Calculated properties

Crystal  System  Functional  Remark  Result
clean RuAl(110)  ordered monolayer of the thiol C6H6S (R-SH → RS* + ½ H2, R = phenyl), coverage 3.19 molecules nm⁻², 2 per surface cell  rev-vdW-DF2  this kind of calculation missed its lab check; r2SCAN+rVV10's magnetism here may be an artefact; such changes were mostly too negative; a ring has leant over, and binds through its carbons  ΔWF upon coating -1.27 eV
clean anatase TiO2(101) surface  ordered monolayer of the carboxylic acid C7HF5O2 (R-COOH → RCOO* + H*, R = pentafluorophenyl, H* on a surface anion), coverage 2.58 molecules nm⁻², 1 per surface cell  rev-vdW-DF2  this kind of calculation missed its lab check; such changes were mostly too negative  work function shift ΔΦ on coating (vacuum-level step, excluding band bending) -0.62 eV